Computed values

SnSSe (space group P3m1), sheet, 1 layer / PET-OMAD-S+D3(BJ) (machine-learned potential) / E$_{form}$ -0.3 eV/atom
rock-salt LaSe (001) surface (space group Fm$\bar{3}$m), 18.3 Å film / PBE+SOC / density of electronic states g(E) within roughly 0.2 eV on either side of the Fermi level 0.590 states/eV per atom
elpasolite (AlNaK$_2$F$_6$), (110)-oriented surface, 5.7 Å film / DFT (PBEsol) / VBM depth below vacuum 7.3 eV
B2 ZnTi (110) surface, 6.6 Å film / WC / vacuum work function 4.4 eV
BiSbSe$_2$Te, neutral vacant Se site (Va$_{Se}$) (next to 1 Bi and 2 Sb) in a sheet, 20-atom cell / HSE06@PBE / VBM depth below vacuum 4.9 eV
tetragonal copper thallium telluride Cu$_2$TlTe$_2$ (100) surface (space group I4/mmm), 3.9 Å film / DFT (PBE) (remark: doubtful: it includes the strain energy of another functional's geometry) / surface energy per unit area 0.2 J/m2
trigonal AlGa$_2$P$_2$As (11$\bar{2}$0) surface (space group P3m1), 3.9 Å film / RPBE / electron affinity 3.4 eV
GaIn4Sb5 (space group Imm2) / DFT (PBEsol) / E$_{form}$ -0.1 eV/atom